AlBS₃ (C2/m); time-dependent r2SCAN; main peak of electron energy loss by TDDFT: 19.3 eV
Zr3B4S (P63/mmc); DFT (r2SCAN); volume: 12 Å³ per atom
LiAl₂AsSe₂ (I4̄m2), temperature: 300; Boltzmann equation in PET-MAD, on a structure that the potential relaxed and DFT didn't; share of the lattice thermal conductivity that is tunnelling between modes at 300 K by the Boltzmann equation in a learned potential: 0.32 %; share of the heat-carrying phonons' scattering that is by four-phonon collisions at 300 K by the Boltzmann equation in a learned potential: 15.8 %; free path beyond which half of the heat is carried at 300 K by the Boltzmann equation in a learned potential: 101.2 nm; lattice thermal conductivity along a at 300 K by the Boltzmann equation in a learned potential: 30.55 W/(m K); lattice thermal conductivity along b at 300 K by the Boltzmann equation in a learned potential: 30.55 W/(m K); lattice thermal conductivity along c at 300 K by the Boltzmann equation in a learned potential: 8.55 W/(m K)
Na₂Sn₂S₃ (010) (Cm); r2SCAN+rVV10; surface energy: 0.6 J/m²
La2AcTaNb2O12 (Cc); HSEsol; formation energy: -3.4 eV per atom
Li₂TaNbO₄ (Pmma); DD-RSH-CAM with spin-orbit coupling; computed band gap: 2.7 eV
Ra₂Ba₄Er₃Pa₃O₁₈ (C2/m); r2SCAN+rVV10; formation energy: -3.7 eV per atom
Li₂Ba₃Fe₄As₆ (Immm); DFT (r2SCAN); density: 5.51 g/cm³; energy above competing phases: 32 meV/atom; cohesive energy: 3.81 eV/atom
TiTaRe₂ (Fm3̄m); DFT-PBEsol; bulk modulus: 276 GPa
Fe₃Pt (Pm3̄n); DFT (r2SCAN); formation energy: -0.2 eV per atom
Mg₃Zr₁₂N₁₆ (Im3̄m); DFT (r2SCAN); magnetic moment: 0.0 μB per atom
Zn2TiO4 (P4122); B3LYP; computed least direct gap: 4.44 eV; density: 5.18 g/cm³; energy above competing phases: 37 meV/atom; vs measured: Zn2TiO4 (cubic inverse spinel, Fd-3m): optical gap = 3.44 eV (direct Tauc plot, phase assigned within multiphase powder, diffuse reflectance Tauc plot); Zn2TiO4 (spinel, Fd-3m): density = 5.12 g/cm³
W₄Mo₃Te₆S₈ (R3); r2SCAN+rVV10; lattice thermal conductivity along a at 300 K by the Boltzmann equation in r2SCAN: 23.57 W/(m K); lattice thermal conductivity along b at 300 K by the Boltzmann equation in r2SCAN: 23.57 W/(m K); lattice thermal conductivity along c at 300 K by the Boltzmann equation in r2SCAN: 2.36 W/(m K); free path beyond which half of the heat is carried at 300 K by the Boltzmann equation in r2SCAN: 186.5 nm; mean lattice thermal conductivity with one isotope of each element at 300 K by the Boltzmann equation in r2SCAN: 16.95 W/(m K); share of the heat-carrying phonons' scattering that is by four-phonon collisions at 300 K by the Boltzmann equation in r2SCAN: 1.7 %
CdTe₂ (Pa3̄), temperature: 300; Boltzmann equation in r2SCAN+rVV10; mean lattice thermal conductivity at 300 K by the Boltzmann equation in r2SCAN: 0.79 W/(m K); lattice thermal conductivity in its worst direction at 300 K by the Boltzmann equation in r2SCAN: 0.79 W/(m K); ratio of the best direction's lattice thermal conductivity to the worst's at 300 K by the Boltzmann equation in r2SCAN: 1.00; mean width of the phonons, as a share of their frequency, at 300 K by the Boltzmann equation in r2SCAN: 6.80 %; share of the lattice thermal conductivity that is tunnelling between modes at 300 K by the Boltzmann equation in r2SCAN: 22.43 %
Cs2PbGe (P-42c), temperature: 300; Boltzmann equation in PET-MAD, on a structure that the potential relaxed and DFT didn't; mean lattice thermal conductivity at 300 K by the Boltzmann equation in a learned potential: 0.17 W/(m K); lattice thermal conductivity in its best direction at 300 K by the Boltzmann equation in a learned potential: 0.18 W/(m K); lattice thermal conductivity in its worst direction at 300 K by the Boltzmann equation in a learned potential: 0.15 W/(m K); ratio of the best direction's lattice thermal conductivity to the worst's at 300 K by the Boltzmann equation in a learned potential: 1.19; mean lattice thermal conductivity with one isotope of each element at 300 K by the Boltzmann equation in a learned potential: 0.17 W/(m K); mean width of the phonons, as a share of their frequency, at 300 K by the Boltzmann equation in a learned potential: 5.89 %
BaCuO₂ (P3₁21); r2SCAN+U with independent particles and r2SCAN+U's gap, where absorption reaches 1 per μm; photon energy at which absorption reaches 1 per μm: 0.84 eV